Calculated properties

Formula	Symmetry	Method	Permittivity at 633 nm (ε1)	Permittivity at 633 nm (ε2)
CoFeW	Imma, no. 74	r2SCAN meta-GGA	3.3	26
AlPt4Sr2Si3	P-4m2, no. 115	r2SCAN meta-GGA	-8.3	12
SrInBi	Pnma	r2SCAN+rVV10	12	17
Sc2VGaC	P4/mmm	r2SCAN meta-GGA	9.6	19
InPt3	P6_3/mmc, no. 194	r2SCAN meta-GGA	-0.70	26
Ru12Th11C18	I-43m, no. 217	r2SCAN meta-GGA	4.0	20
Ga2IrLa2	C2/m, no. 12	r2SCAN meta-GGA	-4.9	15
Ga2Ru2YLa	P-3m1, no. 164	r2SCAN meta-GGA	-8.6	25
Ni2ZrMg	P4/mmm, no. 123	r2SCAN meta-GGA	0.15	12
Au10LaCa	Pmmm, no. 47	r2SCAN meta-GGA	-8.6	11
Ir2Y7S2	Imm2, no. 44	r2SCAN meta-GGA	1.5	12
Ti6C3O2N	C2/m, no. 12	r2SCAN meta-GGA	-4.3	6.3
InTlAc2	Fm-3m, no. 225	r2SCAN meta-GGA	-13	21
Ga2RhCa	Pnma, no. 62	r2SCAN meta-GGA	-0.59	21
V8Ta3Hf	P3m1, no. 156	r2SCAN meta-GGA	3.4	37
V2IrAl	F-43m	r2SCAN meta-GGA	23	21